Computed values

1. tetragonal Fe3Co2Pd (101) surface (No. 123), 10.4 Å thick film: HSE06 mean density of states in a window of roughly ±0.2 eV centred on EF 0.305 states/eV per atom, spin polarization around the Fermi energy -19.56 %, largest on-site spin moment 3.462 Bohr magnetons
2. hexagonal PdNi5 (No. 187): PBEsol formation energy 0.09 eV per atom
3. tetragonal In2PbF4 (No. 139): rev-vdW-DF2 average electron effective mass 0.30 m_e
4. orthorhombic RaAg2SnSe4 (010) surface (No. 23), 11.3 Å thick film: BEEF-vdW EA 4.39 eV
5. triclinic La8SiGeP4Se2 (No. 2): PBEsol mass density 5.635 g/cc, mean NN distance 2.993 angstrom, unit cell dimension a 8.507 angstrom, b-axis length 8.535 angstrom, c 8.538 angstrom, mean bond length at the Ge site for 6-fold coordination 3.052 angstrom
6. Sc2VRh5B2 (P4/mbm), neutral Sc-on-Rh antisite (14-fold site), 40-atom cell, from the pure elements: HSE06 (remark: doubtful: it includes the strain energy of another functional's geometry) defect formation energy 2.18 eV
7. MnSi2, (001) surface slab, ~15 Å thick, outermost Si replaced by Ge: PBEsol net magnetization 0.12 μB per atom
8. orthorhombic CoNiGe (No. 26): r2SCAN mean density of states in a window of roughly ±0.4 eV centred on EF 0.775 states/eV per atom